Calculated properties

* Σ7(123) grain boundary in Cu with vacancies at both the loose and tight sites: r2SCAN (our DFT code, relaxing) segregation energy normalized by the number of defects -1.15 eV, grain boundary formation energy 0.982 J m-2, excess volume 0.252 angstrom, GB resistance-area product (RA) 0.1617 fΩ m²
* Se replacing Si in atomic plane 1 of the interface between amorphous Ti0.50Si0.50 and Si (site 4, coordinated to 3 Ti and 2 Si, wide sample 4): r2SCAN (VASP, relaxed) segregation energy E_seg from the bulk -2.33 eV, change in electron barrier height (ΔΦB,n) 0.0341 eV, ΔV (doped − undoped) 7.10 Å3
* O hopping along O-Ge(for Si⁴⁺)-NH(for O) in amorphous SiO2, model E (around 31: Si-O-Si 120° and 120°): PET-MAD (a learned potential) site energy difference (final site minus initial site) -1.14 eV, migration barrier height ΔEm 1.81 eV
* O-covered Pd–Ir–Pd(111) surface under a strain of -3%: PET-MAD (a learned potential) energy of adsorption of oxygen at 1/4 ML surface coverage -2.21 eV, incremental adsorption energy of O from 1/4 to 1/2 ML coverage -1.34 eV, differential O adsorption energy from 1/2 to 1 ML 0.173 eV, vertical vibrational frequency of oxygen at a coverage of 1/4 monolayer 497 cm-1
* H3C–SiH3 bond insertion by SiH(NH2): CCSD(T) (Psi4, jul-cc-pV(D+d)Z) insertion TS energy relative to isolated reactants 131.26 kJ/mol, S–T splitting of the inserting fragment 166.74 kJ/mol
* oxygen on Ir(111), after 300 L of O2 at 250 K: PET-MAD (a learned potential) adsorption energy of the last O atoms added -2.13 eV, integral adsorption energy per O atom -2.43 eV
* Σ5(210) grain boundary in iridium with oxygen segregated to interstitial site 1: DFT-r2SCAN segregation energy normalized by the number of defects -1.54 eV, grain boundary formation energy 0.133 J m-2, excess volume 0.749 angstrom, GB resistance-area product (RA) 0.6723 fΩ m²
* a Σ5(210) grain boundary in Rh with Si in hole 1 and Si for its tight atom: PET-MAD (a learned potential) segregation energy normalized by the number of defects -1.00 eV, grain boundary formation energy -0.618 J m-2, excess volume 1.65 angstrom